Computed values

## Sr₂AuBi in Fm3̄m, no. 225, (110) slab
r²SCAN+rVV10 results
E_surf: 0.67 J m-2